Calculated properties

crystal	space group	system	method	result
ordered LaCl₁.₅Br₁.₅	Pm	-	PET-OMat-S+D3(BJ) (machine-learned potential)	formation energy -2.55 eV per atom
Sn2Si3Ge5	Cm	Sb substituting for Sn (site 2 of 2), 1 in 6	DFT (PBE)	lattice constant a 7.169 Å; lattice constant b 4.136 Å; lattice constant c 17.15 Å; mean distance from the doped site to its 4 nearest neighbours 2.717 Å; change in volume per atom 0.504 %
Zn3CdTeSe2S	Cm	-	r2SCAN meta-GGA	formation energy -0.74 eV per atom
Ga₃AlPAs₃	Cm	(010) face, t_film = 9.9 Å	r2SCAN meta-GGA	ionization energy 5.37 eV